First-principles data

formula  symmetry  functional  result
ScInAl2O6  R3, #146  GGA-PBE  density 4.991 g/cm³; mean distance to the nearest neighbour 1.940 Å; lattice constant a 5.155 Å; lattice constant c 13.43 Å; mean distance from In to its 6 nearest neighbours 2.212 Å; mean distance from Sc to its 6 nearest neighbours 2.146 Å
LiCaHSiO4  P21, #4  GGA-PBEsol  density 2.725 g/cm³; mean distance to the nearest neighbour 1.584 Å; lattice constant a 5.304 Å; lattice constant b 6.597 Å; lattice constant c 5.335 Å; β of the conventional cell 113.8 °
C3Si3N8  Pm, #6  r²SCAN  density 3.313 g/cm³; mean distance to the nearest neighbour 1.547 Å; lattice constant a 6.965 Å; lattice constant b 2.711 Å; lattice constant c 7.050 Å; β of the conventional cell 118.9 °
Sc3Al2N5  Immm  GGA-PBEsol  density 4.227 g/cm³; mean distance to the nearest neighbour 2.120 Å; lattice constant a 3.046 Å; lattice constant b 4.387 Å; lattice constant c 15.22 Å; mean distance from Al to its 6 nearest neighbours 2.138 Å
Zr5ScGaTe2  Amm2, #38  r²SCAN  density 6.981 g/cm³; mean distance to the nearest neighbour 2.851 Å; lattice constant a 3.943 Å; lattice constant b 13.17 Å; lattice constant c 7.569 Å; mean distance from Sc to its 11 nearest neighbours 3.122 Å
Se2S  P1, #1  PBE+D3(BJ)  density 4.403 g/cm³; mean distance to the nearest neighbour 2.268 Å; mean distance from Se to its 2 nearest neighbours 2.351 Å; mean distance from S to its 2 nearest neighbours 2.269 Å
Cs2LiGaH6  P-3m1  GGA-PBEsol  density 3.776 g/cm³; mean distance to the nearest neighbour 2.051 Å; lattice constant a 6.045 Å; lattice constant c 4.844 Å; mean distance from H to its 2 nearest neighbours 1.873 Å
Fe7Co5Pt2  Cmmm, #65  GGA-PBE  density 10.28 g/cm³; mean distance to the nearest neighbour 2.474 Å; lattice constant a 4.129 Å; lattice constant b 30.06 Å; lattice constant c 2.801 Å; mean distance from Pt to its 14 nearest neighbours 2.804 Å
CdMgZn2O4  Pm  GGA-PBEsol  density 5.346 g/cm³; mean distance to the nearest neighbour 1.992 Å; lattice constant a 5.356 Å; lattice constant b 3.315 Å; lattice constant c 5.799 Å; β of the conventional cell 90.63 °
AlGa7P7Sb  Cm, #8  GGA-PBE  density 4.049 g/cm³; mean distance to the nearest neighbour 2.398 Å; lattice constant a 26.87 Å; lattice constant b 3.944 Å; lattice constant c 6.827 Å; β of the conventional cell 104.7 °
K4Mg4Sb3As  I4mm  GGA-PBEsol  density 3.182 g/cm³; mean distance to the nearest neighbour 3.048 Å; lattice constant a 6.678 Å; lattice constant c 16.24 Å; mean distance from As to its 4 nearest neighbours 2.734 Å; mean distance from Sb to its 4 nearest neighbours 2.909 Å
SnGe2Sb6S3Te9  Cm, #8  rVV10  density 5.680 g/cm³; mean distance to the nearest neighbour 2.954 Å; lattice constant a 7.393 Å; lattice constant b 12.82 Å; lattice constant c 14.04 Å; β of the conventional cell 100.3 °
InGaS3  R3c, #161  GGA-PBE  density 4.485 g/cm³; mean distance to the nearest neighbour 2.437 Å; lattice constant a 6.447 Å; lattice constant c 17.33 Å; mean distance from In to its 6 nearest neighbours 2.641 Å; mean distance from Ga to its 6 nearest neighbours 2.534 Å
Ta4MoWC2N4  Cm, #8  GGA-PBEsol  density 14.23 g/cm³; mean distance to the nearest neighbour 2.203 Å; lattice constant a 5.850 Å; lattice constant b 5.703 Å; lattice constant c 7.718 Å; β of the conventional cell 100.9 °
BiSbScFeO6  R3  GGA-PBEsol  density 6.711 g/cm³; mean distance to the nearest neighbour 2.026 Å; lattice constant a 5.658 Å; lattice constant c 14.12 Å; mean distance from Bi to its 6 nearest neighbours 2.395 Å; mean distance from Sb to its 6 nearest neighbours 2.345 Å
ZnCdP4  F222, #22  GGA-PBEsol  density 4.218 g/cm³; mean distance to the nearest neighbour 2.301 Å; mean distance from Cd to its 4 nearest neighbours 2.609 Å; mean distance from Zn to its 4 nearest neighbours 2.412 Å
TiGe2O6  C222, #21  GGA-PBE  density 2.946 g/cm³; lattice constant a 5.454 Å; lattice constant b 9.810 Å; lattice constant c 6.091 Å; mean distance from Ti to its 4 nearest neighbours 1.811 Å
CrMo5Si2  P-4m2  GGA-PBE  density 8.530 g/cm³; mean distance to the nearest neighbour 2.479 Å; lattice constant a 4.885 Å; lattice constant c 4.795 Å; mean distance from Cr to its 14 nearest neighbours 2.819 Å; mean distance from Mo to its 14 nearest neighbours 2.822 Å
Ti3InO6  R3, #146  GGA-PBE  density 5.184 g/cm³; mean distance to the nearest neighbour 2.020 Å; lattice constant a 5.252 Å; lattice constant c 14.26 Å; mean distance from Ti to its 6 nearest neighbours 2.071 Å; mean distance from In to its 6 nearest neighbours 2.239 Å
Al4In2As5P  Cm  GGA-PBE  density 4.145 g/cm³; mean distance to the nearest neighbour 2.470 Å; lattice constant a 7.152 Å; lattice constant b 12.35 Å; lattice constant c 7.152 Å; β of the conventional cell 109.5 °
spinel SiGe2N4  -  GGA-PBEsol  density 5.792 g/cm³; mean distance to the nearest neighbour 1.853 Å; lattice constant a 8.073 Å; mean distance from Ge to its 4 nearest neighbours 1.989 Å; mean distance from Si to its 4 nearest neighbours 1.799 Å
Li12Cl9I2Br  C2/m  GGA-PBE  density 2.668 g/cm³; mean distance to the nearest neighbour 2.616 Å; lattice constant a 6.566 Å; lattice constant b 11.37 Å; lattice constant c 12.46 Å; β of the conventional cell 100.1 °
TaNb3N4Br4  P3m1, #156  PBE+D3(BJ)  density 6.737 g/cm³; mean distance to the nearest neighbour 2.254 Å; lattice constant a 3.273 Å; lattice constant c 22.20 Å; mean distance from Nb to its 3 nearest neighbours 2.247 Å; mean distance from Ta to its 3 nearest neighbours 2.049 Å
Ti4CrWN6  C2/m  GGA-PBE  density 7.391 g/cm³; mean distance to the nearest neighbour 2.096 Å; lattice constant a 5.205 Å; lattice constant b 9.009 Å; lattice constant c 5.206 Å; β of the conventional cell 109.7 °
In3Ga3As2PSb3  Pm, #6  GGA-PBEsol  density 5.454 g/cm³; mean distance to the nearest neighbour 2.532 Å; lattice constant a 7.426 Å; lattice constant b 4.287 Å; lattice constant c 10.52 Å; β of the conventional cell 90.02 °
Cu2AlGaS4  I-4, #82  GGA-PBE  density 3.850 g/cm³; mean distance to the nearest neighbour 2.297 Å; lattice constant a 5.356 Å; lattice constant c 10.59 Å; mean distance from Ga to its 4 nearest neighbours 2.319 Å; mean distance from Al to its 4 nearest neighbours 2.284 Å
ZnCdGe2P4  I-4, #82  GGA-PBEsol  density 4.426 g/cm³; mean distance to the nearest neighbour 2.363 Å; lattice constant a 5.566 Å; lattice constant c 10.83 Å; mean distance from Cd to its 4 nearest neighbours 2.506 Å; mean distance from Zn to its 4 nearest neighbours 2.370 Å
Sn2GeSiO8  P-1, #2  GGA-PBEsol  density 6.277 g/cm³; mean distance to the nearest neighbour 1.857 Å; lattice constant a 4.596 Å; lattice constant b 5.371 Å; lattice constant c 5.384 Å; mean distance from Ge to its 6 nearest neighbours 1.915 Å
Cs2HgTeS  Pmc21, #26  GGA-PBEsol  density 5.047 g/cm³; mean distance to the nearest neighbour 2.892 Å; lattice constant a 4.767 Å; lattice constant b 8.289 Å; lattice constant c 10.43 Å; mean distance from S to its nearest neighbour 2.327 Å
YLuNb2O8  P1, #1  GGA-PBE  density 6.650 g/cm³; mean distance to the nearest neighbour 2.018 Å; lattice constant a 5.195 Å; lattice constant b 5.207 Å; lattice constant c 5.395 Å; mean distance from Y to its 7 nearest neighbours 2.302 Å
YAlIn2N4  Cmmm, #65  GGA-PBE  density 6.781 g/cm³; mean distance to the nearest neighbour 2.217 Å; lattice constant a 6.536 Å; lattice constant b 9.117 Å; lattice constant c 3.300 Å; mean distance from Al to its 6 nearest neighbours 2.190 Å
TiSi3O8  C222, #21  GGA-PBEsol  density 3.860 g/cm³; mean distance to the nearest neighbour 1.793 Å; lattice constant a 5.046 Å; lattice constant b 8.776 Å; lattice constant c 5.054 Å; mean distance from Ti to its 6 nearest neighbours 1.913 Å